Simulation summary

Calculations on Si: the Si(001) surface with 1 Al and 2 O added, structure 913dd7 with PBEsol yield an E − E_start of -0.09 eV.